First-principles data

LAK ΔSCF on r²SCAN geometries gives a Zn atom (neighbours O at 1.95, 1.96, 1.98 and 2.09 Å; nearest metal Zn at 2.89 Å; 2.54 Å from the defect) at interstitial H (charge +1; as a hydroxyl; nearest metals Zn at 2.5 Å, In at 2.6 Å, Zn at 2.6 Å, Ga at 2.7 Å and Zn at 2.9 Å) in low-density amorphous structure of InGaZnO₄ at 5.53 grams per cubic centimetre (remark: not checked against measurements; a learned potential made the glass; the structure isn't a minimum in HSE06; includes a lasting rearrangement of the glass; without the cell's charged background, about 0.2 eV higher per unit of positive charge) a ΔEB(Zn 2p) with respect to the pristine-film Zn average of 0.54 eV. HSE06 ΔSCF on r²SCAN geometries predicts that oxygen-site selenium (SeO) in zinc oxide (ZnO) (charge +2, atom: Zn with 4 O at 1.91 to 2.18 Å, 1 Se at 2.61 Å and 2 Zn at 2.72 Å, 2.6 Å from the defect) (remark: such values missed their lab check, which had only other elements) has a Zn 2p binding energy shift with respect to the pristine bulk of 1.44 eV. r²SCAN ΔSCF gives a Zn atom (neighbours O at 1.93, 1.95, 1.97 and 1.98 Å; nearest metal In at 3.13 Å) in amorphous In-Zn oxide (In:Zn = 2:1) (defect-free, quenched sample 2) (remark: not checked against measurements; a learned potential made the glass) a ΔEB(Zn 2p) with respect to the pristine-film Zn average of -0.49 eV. HSE06 ΔSCF on r²SCAN geometries predicts that a Zn atom (neighbours O at 1.94, 1.97, 1.99 and 2.02 Å; nearest metal Ga at 2.86 Å; 2.21 Å from the defect) at interstitial H (charge +1; as a hydroxyl; nearest metals Zn at 2.2 Å, Zn at 2.4 Å, Zn at 2.4 Å, Ga at 2.6 Å and Zn at 2.8 Å) in amorphous 1:3:6 indium-gallium-zinc oxide (remark: not checked against measurements; a learned potential made the glass; includes a lasting rearrangement of the glass; without the cell's charged background, about 0.2 eV higher per unit of positive charge) has a ΔEB(Zn 2p) with respect to the pristine-film Zn average of 0.58 eV. HSE06 ΔSCF predicts that a Zn atom (bonded to 3 O at 1.94 to 2.08 Å and 1 N at 2.07 Å; bonded to the added N; 1.4 Å into the amorphous InGaZnO4 from the interface) at N on O's site with added H (charge +4; spin moment 2 μB; 2.6 Å into the amorphous InGaZnO4 from the interface) in a stack of amorphous SiO2 on amorphous InGaZnO4 (model 2) (remark: atoms' shifts narrowly missed their lab check; one small model of the interface; the mean of any spin-split line; includes a wider rearrangement of the stack) has an EB(Zn 2p, with defect) − EB(Zn 2p, same atom without defect) of 1.47 eV. r²SCAN ΔSCF gives a Zn atom (neighbours O at 1.91, 1.96 and 1.99 Å; H at 1.69 Å; nearest metal Zn at 2.87 Å; 1.69 Å from the defect) at interstitial H (charge -1; as H on metal; nearest metals Zn at 1.7 Å, Zn at 1.7 Å, Zn at 2.7 Å, In at 2.9 Å and Zn at 3.0 Å) in amorphous 1:1:2 indium-gallium-zinc oxide (remark: not checked against measurements; a learned potential made the glass; usually not the lowest form at this charge; without the cell's charged background, about 0.2 eV higher per unit of positive charge) a ΔEB(Zn 2p) with respect to the pristine-film Zn average of -0.09 eV. r²SCAN ΔSCF predicts that a Zn atom (neighbours O at 1.90, 1.91, 2.05 and 2.31 Å; nearest metal Ga at 3.21 Å; 3.06 Å from the defect) at an O vacancy (charge +2; the missing O was bonded to 3 In and 1 Zn; nearest metals In at 2.1 Å, In at 2.4 Å, Zn at 2.5 Å, In at 2.8 Å and Zn at 3.1 Å) in amorphous In-Ga-Zn oxide (In:Ga:Zn = 2:1:1) (remark: not checked against measurements; a learned potential made the glass; includes a lasting rearrangement of the glass; without the cell's charged background, about 0.2 eV higher per unit of positive charge) has a ΔEB(Zn 2p) with respect to the pristine-film Zn average of 0.12 eV. r²SCAN ΔSCF predicts that a Zn atom (neighbours O at 1.94, 1.98, 1.99 and 2.08 Å; nearest metal Zn at 2.69 Å) in amorphous ternary oxide containing indium and zinc in a mole ratio of 1 to 3 (defect-free, quenched sample 4) (remark: not checked against measurements; a learned potential made the glass) has a ΔEB(Zn 2p) with respect to the pristine-film Zn average of -0.14 eV.